formula, space group, functional, result
Tl₂PbCeS₄, No. 10, r²SCAN+rVV10, principal EFG component V_zz at the Pb site 5.20 ×10²¹ V/m²; (V_xx − V_yy)/V_zz at the Pb site 0.11
SrMgAgSi₂, No. 119, r2SCAN, electronic DOS at the Fermi energy 0.21 per eV per atom
AgCu₃Mn₄O₁₂, No. 204, r²SCAN+U, heat of formation -1.3 eV atom⁻¹
Ba₂ZnHfSe₅, No. 36, r²SCAN+rVV10, electron density-of-states effective mass 0.77 m_e; conduction-band effective DOS at room temperature 1.7e+19 cm⁻³; ΔE to next CB 0.23 eV; hole effective mass m_h* 1.1 m_e; valence-band density-of-states effective mass 1.1 m_e; effective valence band density of states (300 K) 2.9e+19 cm⁻³
TbPS₄, No. 142, r2SCAN, principal EFG component V_zz at the P site 0.43 ×10²¹ V/m²; (V_xx − V_yy)/V_zz at the P site 0.71
BaLaAgTe₂Se, No. 63, r²SCAN+rVV10, centre of gravity of the occupied La 4f states with respect to the top of the valence band -1.08 eV; Te 5s electron count per atom (filled states) 1.8; centre of gravity of the occupied Te 5s states with respect to the top of the valence band -10.15 eV; Te 5p electron count per atom (filled states) 4.9; centre of gravity of the occupied Te 5p states with respect to the top of the valence band -1.65 eV; Se 4p electron count per atom (filled states) 4.9
La₂Pd₄Ge₃As, No. 99, r2SCAN, Im ε_inter at ħω = 0.5 eV 40; Im ε_inter at ħω = 0.75 eV 29; Im ε_inter at ħω = 1 eV 21; Im ε_inter at ħω = 1.25 eV 14; Im ε_inter at ħω = 1.5 eV 11; Im ε_inter at ħω = 2 eV 11
AuInSn, No. 2, r2SCAN, partial DOS of Au 5d states at E_F per eV and Au atom 0.077; partial DOS of In 5s states at E_F per eV and In atom 0.12; partial DOS of In 5p states at E_F per eV and In atom 0.23; partial DOS of Sn 5s states at E_F per eV and Sn atom 0.11; partial DOS of Sn 5p states at E_F per eV and Sn atom 0.25
beta-NH₄LiSO₄, No. 33, r2SCAN, electron effective mass 0.60 m_e
tavorite-type LiMg(SO₄)F, -, r2SCAN, band gap pressure coefficient 80.4 meV/GPa; calculated volumetric deformation potential of the energy gap -4.86 eV; calculated volume deformation potential of the minimum direct band gap -5.21 eV; bulk modulus −V(∂P/∂V) 60.5 GPa
La2CoPdO6, R-3, r²SCAN+U, splitting between the top valence band and the next same-spin band 0.04 eV
YbAgSe₂, No. 19, r²SCAN+rVV10, heat of formation -1.2 eV atom⁻¹